Calculated properties

* Cd3SeTe2 in P-3m1: DFT (LDA) DOS within ~0.2 eV of EF 0.382 states/eV per atom
* NbWAl6 in P4/mmm, at 8 GPa: WC DOS within ~0.2 eV of EF 0.431 states/eV per atom
* NiAl3 in R-3m, +1.5% biaxial strain in the (0001) plane: rSCAN DOS within ~0.2 eV of EF 0.282 states/eV per atom
* fluorite-type purple plague: RPBE DOS within ~0.2 eV of EF 0.309 states/eV per atom, average band velocity magnitude at EF 10.90 10⁵ m/s